First-principles data

Re1 S4 Ta1 (P-6m2, #187)
functional: r²SCAN
DOS within ~0.2 eV of EF: 0.676 states/eV per atom

Pt1 Si1 V1 (F-43m, #216), on the lattice of VCoSi
functional: r²SCAN
DOS within ~0.2 eV of EF: 0.507 states/eV per atom
⟨vF⟩: 2.589 10⁵ m/s
near-EF spin polarization: 87.00 %
largest local spin magnetic moment μ_spin: 0.980 μ_B

Ag3 Ni3 Sn2 (Pmm2, #25)
functional: GGA-PBEsol
DOS within ~0.2 eV of EF: 0.577 states/eV per atom

Ge1 Re1 Se4 (P3m1, #156), at 0.5 GPa
functional: GGA-PBE
DOS within ~0.2 eV of EF: 0.599 states/eV per atom
near-EF spin polarization: 62.15 %
largest local spin magnetic moment μ_spin: 0.656 μ_B

Co4 Cu1 Ni3 (Pmmm, #47), -1.5% uniaxial strain along [010]
functional: LDA
DOS within ~0.2 eV of EF: 1.222 states/eV per atom
near-EF spin polarization: -72.50 %
largest local spin magnetic moment μ_spin: 1.609 μ_B
strain energy Es: 1.605 meV/atom
longitudinal stress in uniaxial tension (+) or compression (−): -3.083 GPa

manganese selenide (P6₃/mmc, #194)
functional: GGA-PBEsol
remark: not the ground state
DOS within ~0.2 eV of EF: 0.738 states/eV per atom
⟨vF⟩: 3.456 10⁵ m/s
largest local spin magnetic moment μ_spin: 3.636 μ_B

Ge1 Mo1 Si3 W1 (Amm2, #38)
functional: r²SCAN
remark: doubtful
DOS within ~0.2 eV of EF: 0.083 states/eV per atom

Ga2PSb (R3m), at 8 GPa
functional: LDA
DOS within ~0.2 eV of EF: 0.026 states/eV per atom